DFT results

crystal	symmetry	functional	remark	formation energy referenced to the P2/c phases of ZnMoO4 and MgMoO4 [meV per atom]
MgZnMo2O8	P2	LAK	doubtful: it includes the strain energy of another functional's geometry	0.136